Calculated properties

With DFT-PBEsol, we obtain for NaSb in P21/c (-1.6% biaxial strain in the (100) plane) a hole mass (harmonic mean over directions) of 0.667 m_e, an energy relative to the unstrained cell of 2.279 meV/atom and a mean in-plane stress, positive in tension of -0.795 GPa.
With DFT-PBEsol, we obtain for monoclinic Sn2TiGeS4Se4 in C2 a hole mass (harmonic mean over directions) of 0.667 m_e.
With DFT-PBE, we obtain for orthorhombic Ba3Ti2SnO9 in Cmmm (at 2.5 gigapascals) (remark: doubtful) a hole mass (harmonic mean over directions) of 1.221 m_e.
Calculations on monoclinic InGaAlN3 in Cm with DFT-PBEsol (remark: doubtful) yield a hole mass (harmonic mean over directions) of 0.388 m_e.
Calculations on tetragonal LiLaSn2O6 in I-42m with DFT-PBEsol (remark: doubtful) yield a hole mass (harmonic mean over directions) of 1.954 m_e.
With vdW-DF-cx, we obtain for rhombohedral PbZnSSe in R3m (remark: doubtful) a hole mass (harmonic mean over directions) of 0.663 m_e.
Calculations on Sn2GeSiO8 in C2 with DFT-PBEsol (remark: doubtful) yield a hole mass (harmonic mean over directions) of 6.103 m_e.
Calculations on monoclinic Hg2ZnTe3 in C2 with DFT-PBE (remark: doubtful) yield a hole mass (harmonic mean over directions) of 0.510 m_e.
Calculations on tetragonal PbSrTi2O6 in P4/mmm with SCAN (remark: doubtful) yield a hole mass (harmonic mean over directions) of 1.408 m_e.
Calculations on Li2NbSbO6 in R-3 with WC yield a hole mass (harmonic mean over directions) of 2.116 m_e.
Calculations on CSi3O8 in R3m with DFT-PBEsol (remark: doubtful) yield a hole mass (harmonic mean over directions) of 1.365 m_e.
Calculations on tetragonal CaPbTi2O6 in P4mm (under uniaxial strain of +0.75% in the [110] direction) with DFT-PBE yield a hole mass (harmonic mean over directions) of 0.539 m_e, an energy relative to the unstrained cell of 0.307 meV/atom and a uniaxial stress, positive in tension of 0.960 GPa.
With DFT-r2SCAN, we obtain for hexagonal PbBeSSe in P6_3mc a hole mass (harmonic mean over directions) of 0.367 m_e.
Calculations on orthorhombic AlTaO4 (aluminium tantalate) in Cmc2_1 ((001)-plane biaxial strain: +0.75%) with DFT-r2SCAN (remark: doubtful) yield a hole mass (harmonic mean over directions) of 1.272 m_e.
Calculations on tetragonal Cs2Sn2Cl3Br3 in P4mm ((110)-plane biaxial strain: +1.6%) with DFT (LDA) yield a hole mass (harmonic mean over directions) of 0.210 m_e.
Calculations on t-tellurium ((0001)-plane biaxial strain: +0.5%) with DFT-r2SCAN yield a hole mass (harmonic mean over directions) of 0.289 m_e. In the lab, unstrained Te (P3121) shows a hole mass of 0.19 m_e (density-of-states).
Calculations on rhombohedral BaMgS2 in R-3m with PW91 yield a hole mass (harmonic mean over directions) of 0.464 m_e.
Calculations on rhombohedral Zn2SnGeO6 in R3 with DFT-PBE (remark: doubtful) yield a hole mass (harmonic mean over directions) of 2.721 m_e.
With optB86b-vdW, we obtain for orthorhombic WMo3S8 in Pmm2 a hole mass (harmonic mean over directions) of 0.749 m_e.
With GFN1-xTB (tight binding), we obtain for cubic B4SbP3 in P-43m ((110)-plane biaxial strain: +3%) a hole mass (harmonic mean over directions) of 0.195 m_e, an energy relative to the unstrained cell of 24.19 meV/atom and a mean in-plane stress, positive in tension of 9.424 GPa.
Calculations on cubic Zr3SiO8 in P-43m (uniaxially strained by +3.6% along [110], zero transverse strain) with GLLB-SC (remark: doubtful) yield a hole mass (harmonic mean over directions) of 4.477 m_e.
With DFT (LDA), we obtain for Bi2Sc4SeTe8 in Cm a hole mass (harmonic mean over directions) of 0.463 m_e.
Calculations on trigonal InPO4 (indium(III) phosphate) in P3_121 (+4.5% shear deformation between [1-100] and [11-20]) with DFT-PBEsol (remark: doubtful) yield a hole mass (harmonic mean over directions) of 3.128 m_e.
With DFT-PBE, we obtain for tetragonal Pb2SnTiO6 in I4/m (remark: doubtful) a hole mass (harmonic mean over directions) of 1.046 m_e.
With PBE+D3, we obtain for CsAgF2 in P4/mmm a hole mass (harmonic mean over directions) of 1.855 m_e, a shear modulus (Hill average) of 11.57 GPa, a Young's modulus (Hill average) of 31.12 GPa, an elastic constant C11 of 49.43 GPa and an elastic constant C12 of 32.57 GPa.
With DFT-r2SCAN, we obtain for tetragonal GaTaO4 (gallium tantalate) in I4_1/amd (remark: doubtful) a hole mass (harmonic mean over directions) of 0.956 m_e.
With GFN1-xTB (tight binding), we obtain for a nanosheet of WMoS4 a hole mass (harmonic mean over directions) of 1.170 m_e.
With DFT (LDA), we obtain for SrZrO3 in Pnma (-1% uniaxial strain along [010]) (remark: doubtful) a hole mass (harmonic mean over directions) of 3.464 m_e.
With PBE+D3(BJ), we obtain for Al4Se3S in P3m1 a hole mass (harmonic mean over directions) of 0.459 m_e, a shear modulus (Hill average) of 18.95 GPa, a Young's modulus (Hill average) of 47.35 GPa, an elastic constant C11 of 97.25 GPa and an elastic constant C12 of 26.42 GPa.
Calculations on monoclinic ScInN2 in C2/m with DFT (LDA) yield a hole mass (harmonic mean over directions) of 0.520 m_e.
With PBE+D3(BJ), we obtain for tetragonal ZnSnO2 in P4mm (remark: doubtful) a hole mass (harmonic mean over directions) of 1.017 m_e.
Calculations on orthorhombic Sn2CO6 in C222 (at 6 gigapascals) with DFT-PBE (remark: doubtful) yield a hole mass (harmonic mean over directions) of 4.787 m_e.